Rh3Bi14 (Fddd)
functional: r2SCAN+rVV10
formation enthalpy: -0.09 eV/atom

Ce2ZrO6 (Ccce)
functional: r2SCAN
formation enthalpy: -3.69 eV/atom

MnNi5 (Cmmm)
functional: r2SCAN
formation enthalpy: -0.13 eV/atom

Hf3Os2AuHg (Cmmm)
functional: r2SCAN
formation enthalpy: -0.53 eV/atom